{"compound": "laitakarite (Bi₄Se₃)", "space_group": "R3̄m", "method": "rev-vdW-DF2", "net spin moment [Bohr magnetons per atom]": 0.00}
{"compound": "TiPt2", "space_group": "I4/mmm", "method": "r²SCAN", "net spin moment [Bohr magnetons per atom]": 0.00}
{"compound": "SrBiO₂I", "space_group": "Cmcm", "method": "r²SCAN+rVV10", "net spin moment [Bohr magnetons per atom]": 0.00}
{"compound": "orthorhombic YMnO3", "space_group": "Pnma", "method": "r²SCAN", "net spin moment [Bohr magnetons per atom]": 0.00, "measured": "YMnO3 (hexagonal, P63cm): saturation moment per atom = 0.04 μB (in a saturating field, average per Mn over oxygen-deficient strained film on Al2O3 with coexisting ferromagnetic and antiferromagnetic regions, SQUID magnetometry)"}
{"compound": "ordered In₀.₅Al₀.₅N", "space_group": "P3m1", "method": "r²SCAN", "net spin moment [Bohr magnetons per atom]": 0.00}
{"compound": "Sr₃Pd₃In", "space_group": "Cmcm", "method": "r²SCAN", "net spin moment [Bohr magnetons per atom]": 0.00}
{"compound": "BaSrNBr", "space_group": "R3̄m", "method": "HSE06", "net spin moment [Bohr magnetons per atom]": 0.00}
{"compound": "Ti2NbAl", "space_group": "Cmcm", "method": "r²SCAN", "net spin moment [Bohr magnetons per atom]": 0.00}
{"compound": "MnBe₂", "space_group": "P6₃/mmc", "method": "r²SCAN", "net spin moment [Bohr magnetons per atom]": 0.00}
{"compound": "Sc₅ZrCo₄", "space_group": "P4/mmm", "method": "r²SCAN", "net spin moment [Bohr magnetons per atom]": 0.31}
{"compound": "Na2Si2S5", "space_group": "Cmcm", "method": "r²SCAN+rVV10", "net spin moment [Bohr magnetons per atom]": 0.00}
{"compound": "MgSbF₅", "space_group": "P2₁/c", "method": "r²SCAN+rVV10", "net spin moment [Bohr magnetons per atom]": 0.00}
{"compound": "AlCl₃", "space_group": "C2/m", "method": "r²SCAN+rVV10", "net spin moment [Bohr magnetons per atom]": 0.00}
{"compound": "In₂TeS₄", "space_group": "I4/m", "method": "HSEsol", "net spin moment [Bohr magnetons per atom]": 0.00}
{"compound": "Mn₃Ni", "space_group": "P6₃/mmc", "method": "r²SCAN", "net spin moment [Bohr magnetons per atom]": 0.89}
{"compound": "SrAu₃Ga₄", "space_group": "P4/mmm", "method": "r²SCAN", "net spin moment [Bohr magnetons per atom]": 0.00}
{"compound": "BaSr₃Zr₄Se₁₂", "space_group": "Pm", "method": "r²SCAN", "net spin moment [Bohr magnetons per atom]": 0.00}
{"compound": "BiCuO₂", "space_group": "P2₁/m", "method": "vdW-DF3-opt2", "net spin moment [Bohr magnetons per atom]": 0.00}
{"compound": "Ba₄Ir₃O₁₀", "space_group": "Cmce", "method": "r²SCAN", "remark": "the magnetic order is undecided", "net spin moment [Bohr magnetons per atom]": 0.06}
{"compound": "Al₂GeO₅", "space_group": "Cmcm", "method": "r²SCANh", "net spin moment [Bohr magnetons per atom]": 0.00}
{"compound": "MgAg6Sn", "space_group": "Pmm2", "method": "r²SCAN", "net spin moment [Bohr magnetons per atom]": 0.00}
{"compound": "LiPbI₃", "space_group": "Cmc2₁", "method": "HSE06+D3", "net spin moment [Bohr magnetons per atom]": 0.00}
{"compound": "α-FeSO₄", "space_group": "Cmcm", "method": "r²SCAN+U", "net spin moment [Bohr magnetons per atom]": 0.00}
{"compound": "Ca₂Sn", "space_group": "Pnma", "method": "HSE06", "net spin moment [Bohr magnetons per atom]": 0.00}